HSE predicts that a near-interface P–H complex (P on the Si site) in HfO2/Si(001) (0.4 Å into the Si from interface 1, the upper (001) face of Si against HfO2) (remark: one site in one model; includes a wider rearrangement of the stack; the passivant doesn't stay bonded at the defect; not checked against measurements) has a detachment energy of hydrogen as a free atom, with the charge state staying at +1 of 0.91 eV and a dissociation energy to release a free H atom with the Fermi level at the VBM of Si (positive if bound) of 2.01 eV. HSE gives an O vacancy with added NH near the interface of amorphous SiO2 on amorphous InGaZnO4 (model 2) (6.6 Å into the amorphous InGaZnO4 from interface 1) (remark: one site in one model; a nearby site is lower; a lower state of another sort isn't counted; a lower structure may be missing; the passivant doesn't stay bonded at the defect; its depth differs with its charge; not checked against measurements) an energy released on binding a free NH radical (positive if bound), charge +2 throughout of 2.65 eV and an E_b vs. free NH radical (E_F = E_VBM of a-InGaZnO4, positive if bound) of 2.65 eV. transition-state theory on r2SCAN+rVV10 gives the reaction Si-O + HBr → Si-Br + H-O of one molecule with one Si-O bond in organosilicate glass (SiCOH) with one methyl group to three Si (modelled as Si30C10O55H30) (at one 1.61 Å bond picked as typical, with the attacked Si bonded to 4 O, and the leaving O to 2 Si at an angle of 138° to the bond) (remark: not checked against measurements; the glass is a bond-switching model; rough, as the saddle's unstable mode wasn't resolved; no tunnelling or back reaction) a base-10 logarithm of the ZPE-inclusive rate prefactor in s⁻¹ at 900 °C of 11.0. GGA-PBEsol gives the band of the rock of NH2 bonded to Si (3 modes per cell) at the reacting site before the step N-H* + RuCp2 → N-Ru(C5H5)* + CpH on β-Si3N4(0001) functionalized with NH2 at 6.0/nm² and NH at 6.0/nm² (1.5 nm² cell) (remark: not checked against measurements; rough, from few k-points) an absolute IR intensity A per cell (E ∥ surface, both directions summed) of 370 km/mol. LAK on r2SCAN geometries gives an O atom (bonded to 1 In and 2 Ga; 3.46 Å from the defect) at an O vacancy (charge 0; the missing O was bonded to 3 Ga; nearest metals Ga at 1.4 Å, Ga at 1.7 Å, Ga at 2.1 Å, Ga at 3.1 Å and Ga at 3.6 Å) in indium gallium oxide (amorphous, 1 In per 5 Ga) (remark: such values missed their lab check; a learned potential made the glass) a C_Q (e²qQ/h) of ¹⁷O of 4.74 MHz. r2SCAN on HSE06 geometries predicts that substitutional aluminum paired with substitutional magnesium in diamond (C) (charge 0, spin 1/2, about Cs symmetry, nucleus: C with 4 C at 1.53 to 1.55 Å, 2.43 Å from the atom with the most spin, mean of 2 alike) (remark: in a test radical the isotropic part was over 25% off the all-electron value) has an isotropic HFCC for ¹³C of 11.2 MHz and a dipolar part of the ¹³C hyperfine interaction, (A∥ − A_iso)/2 of 2.72 MHz. HSE predicts that a V_N carrying 2 extra H atoms near the Al2O3/Al0.25Ga0.75N(0001) heterointerface (1.5 Å into the Al0.25Ga0.75N from interface 1, the Ga face, (0001), of Al0.25Ga0.75N against Al2O3) (remark: one site in one model; this method missed its lab check) has a (+1/-1) charge transition level above the VBM of Al0.25Ga0.75N of 3.02 eV. HSE predicts that carbon replacing oxygen paired with sodium in an interstitial position in alpha-quartz SiO2 (charge 0, spin 1/2, about C1 symmetry, nucleus: O with 2 Si at 1.61 to 1.62 Å, 2.8 Å from the atom with the most spin) has a ¹⁷O A-tensor eigenvalue of smallest magnitude of -6.14 MHz, an intermediate-magnitude principal value of the ¹⁷O hyperfine tensor of -6.20 MHz, a largest-magnitude principal value of the ¹⁷O hyperfine tensor of -17.4 MHz and a core-polarisation term of the isotropic ¹⁷O HFCC of 2.75 MHz. r2SCAN+rVV10 predicts that a loss peak (mostly the Si-H stretch of SiH bonded to three Si) in the infrared difference spectrum (after less before, reacting groups only, field normal to the surface, 20 cm-1 line width) of the step N-H* + Hf(NEtMe)4 → N-Hf(NEtMe)3* + HNEtMe on dimerized Si(100)-(2×1) slab with one Si–NH2 and one Si–H bond per dimer (all Si–NH2 on the same side of the row) (1.2 nm² cell) (remark: not checked against measurements; the product may have lower forms) has an IR intensity loss per cell (equivalent single line of the same peak height) of 22 km/mol. PBEsol ΔSCF on HSE06 geometries gives an O atom (bonded to 3 Al at 1.84 to 1.95 Å; 2.7 Å from the defect's centre; 3.2 Å into the amorphous Al2O3 from the interface at the Ga face (0001) of GaN) at an O vacancy (charge +2; 1.1 Å into the amorphous Al2O3 from the interface at the Ga face (0001) of GaN) in a stack of Al2O3 on GaN(0001) (remark: atoms' shifts narrowly missed their lab check; one small model of the interface; the glass has partly ordered; includes a wider rearrangement of the stack) an E_B − ⟨E_B⟩ for O 1s (average taken inside the amorphous Al2O3 without the defect) of 0.15 eV, an O 1s initial-state shift with respect to the average binding energy in the interior of the amorphous Al2O3 without the defect of 0.44 eV and a final-state shift ΔE_FS(O 1s) vs. the mean line inside a-Al2O3 without the defect of -0.29 eV. r2SCAN+rVV10 gives the reaction Ni(CO)4 → Ni(CO)3* + CO (neutral ligand's displacement) on hydroxyl-covered α-Al2O3(0001) surface bearing 15.3 bridging OH groups nm⁻² (1.37 nm² cell) (remark: not checked against measurements) an E_ads of the unreacted molecule (negative = bound) of -0.48 eV, a ΔE_rxn from the separated reactants to the separated products of 0.35 eV, a reaction energy excluding product desorption (separated reactants to adsorbed products) of 0.26 eV and a desorption energy E_des (gaseous product) of 0.08 eV. r2SCAN + T-matrix and Boltzmann transport predicts that gallium replacing carbon in 3C-SiC (space group F-43m) (charge +1, 2 unpaired electrons, no free-carrier scattering, 1e20 defects/cm³) (remark: this method missed its lab check on dopants that give free carriers; leaves out scattering by the defect's spin or reorientation; may not be converged in the phonon mesh; rough, as its electronic state depends on the k-points) has a lattice thermal conductivity at 300 K with defect scattering from the mass difference only of 244 W/m-K. harmonic transition-state theory on r2SCAN+rVV10//rev-vdW-DF2 predicts that the reaction Co(EtCp)2* → Co(EtCp)* + (EtCp)* on Si-terminated CoSi2(111) precovered with 6.1 Co per nm² (1.49 nm² cell) (remark: the same calculation in rev-vdW-DF2 missed its lab check on clean surfaces' barriers; the path may rise further; only an estimate, as no saddle converged; may be too fast, as any rise to the separated fragments isn't counted) has a log10 of the reactive uptake coefficient per gas-surface collision at T = 300 °C of -0.1. RPBE predicts that a Si dangling bond back-bonded to three O atoms near the SiO2/Si(110) interface (4.3 Å into the amorphous SiO2 from interface 2, total charge 0, reaction: Si-H + HCl → Si-Cl + H2) (remark: one path at one site in one model; not checked against measurements) has a barrier height for the reverse reaction of 2.49 eV. r2SCAN ΔSCF predicts that an In atom (with a share of the trapped electrons; neighbours O at 2.09, 2.10 and 2.15 Å; nearest metal In at 2.88 Å; 1.86 Å from the defect) at an O vacancy with one H 2.8 Å away (charge -1; as H on metal; the missing O was bonded to 3 In; the metals nearest to the vacant site are In at 1.9 Å, In at 2.0 Å, In at 2.5 Å, In at 3.1 Å and In at 3.2 Å) in a-In–Ga–Zn–O with cation ratio In:Ga:Zn = 4:2:3 (remark: not checked against measurements; a learned potential made the glass; metals trap two of the electrons, and in HSE06 such forms are almost never as stable as charge +1; without the cell's charged background, about 0.2 eV higher per unit of positive charge) has a ΔBE(In 3d) relative to the In mean in the defect-free film of -0.35 eV. rev-vdW-DF2 predicts that the reaction HF* → F* + H* on Si-terminated TaSi2(10-12) precovered with 19.6 F per nm² (1.53 nm² cell) (remark: this method missed its lab check on clean surfaces' barriers; the surface itself rearranges; the layer rearranges into a lower form than its reference; the layer has a lower arrangement that the search missed; counts from the reactant's rearranged layer; the top may be too high, as its layer is in a higher form than the reactant's; may include a further rebuilding of the surface; a lower path, on which other bonds change too, may exist) has a reaction barrier measured from the adsorbed reactant of 2.18 eV. RPBE on rescaled r2SCAN geometries predicts that a freestanding nanowire (growth direction [100], diameter 0.81 nm) of IrSi (space group Pnma) (20 atoms per repeat, as Ir10Si10, 300 K, current along the wire) (remark: not checked against measurements; partly reconstructed from the ideal cut) has a ballistic-limit conductance (chemical potential shift Δμ = -0.2 eV) of 1.53 G₀, a ballistic-limit conductance (chemical potential shift Δμ = -0.1 eV) of 1.42 G₀, a ballistic-limit conductance (chemical potential shift Δμ = +0.1 eV) of 1.18 G₀ and a ballistic-limit conductance (chemical potential shift Δμ = +0.2 eV) of 1.07 G₀. HSE06 + one-dimensional multiphonon theory predicts that germanium replacing hafnium in HfZrO4 (space group Pc) (net spin 1 μB at charge -1 and 0 μB at charge -2) (remark: one charge is never the lowest (negative U); the host also self-traps holes; other routes probably dominate; such values missed their lab check badly, and real capture can be far faster) has a σ_p (direct multiphonon, 300 K, q = -2) of 1e-24 cm², a σ_p (direct multiphonon, 450 K, q = -2) of 2.2e-23 cm² and a direct multiphonon hole capture coefficient at 300 K for the defect in charge state -2 of 7.7e-18 cm³/s. HSE06 at r2SCAN's lattice gives N on O's site next to interstitial H in rutile GeO2 (space group P42/mnm) (charge 0, Cs symmetry, local vibrational mode: the 3rd highest of 3, a bend or wag of H across its bond to N) a harmonic frequency ω of 1070 cm^-1. r2SCAN molecular dynamics predicts that a knocked-on nitrogen atom in BN (space group F-43m) (bonded to 4 B, 184-atom cell at 0 K, kicked along [0.17 -1 0.01], 48° from pointing at a bonded neighbour, on a line that passes 0.6 Å from the N atom 3.6 Å ahead, one trajectory after a recoil of 29.7 eV) has an excess potential energy over the defect-free crystal at t = 2.78 fs of 5.14 eV, an excess potential energy over the defect-free crystal at t = 3.92 fs of 8.61 eV, an excess potential energy over the defect-free crystal at t = 5.13 fs of 11.76 eV, an excess potential energy over the defect-free crystal at t = 7.86 fs of 16.52 eV, an excess potential energy over the defect-free crystal at t = 12.18 fs of 20.72 eV and an excess potential energy over the defect-free crystal at t = 18.11 fs of 23.20 eV. PBEsol on r2SCAN geometries predicts that vacancy-mediated chromium diffusion in IrO2 (space group P42/mnm) (on Ir's site, paired with a vacancy of Ir, rich limits set by the pure elements or spontaneous vacancies, ignoring other compounds) (remark: the same calculation in r2SCAN missed its lab check; diffusion in real samples may be far faster) has an activation energy of diffusion with equilibrium vacancies, Ir-rich of 7.31 eV and an activation energy of diffusion with equilibrium vacancies, O-rich of 4.66 eV. ωB97X-D3(BJ) gives the reaction of SiH2I2 with CH3SH to form SiHI2SCH3 and H2 in the gas phase an activation entropy at 298 K and 1 bar relative to the separated reactants on the singlet surface of -162.2 J/(mol K) and a zero-point energy correction to the activation enthalpy from separated reactants (singlet pathway) of -3.6 kJ mol⁻¹. rev-vdW-DF2 gives Ir(CH2CHCH2)3* dissociation to Ir(CH2CHCH2)2(CH2CHCH)* + H* on CO/Ir(211) with 7.7 CO species/nm² (1.82 nm² cell) (remark: this method missed its lab check on clean surfaces' barriers; any barrier to entering the layer is left out) an apparent activation barrier, referenced to the gas-phase reactant of -1.76 eV. PBEsol on HSE06 geometries predicts that germanium replacing zirconium paired with yttrium replacing zirconium in monoclinic ZrO2 (space group P21/c) (charge 0, spin 1/2, about C1 symmetry, nucleus: Zr with 7 O at 2.07 to 2.21 Å, 2.18 Å from the atom with the most spin) (remark: a lower, rearranged state exists; the isotropic part is numerically unsure by about 3 MHz; the isotropic part lacks core polarization) has an isotropic ⁹¹Zr HFCC of 5.18 MHz.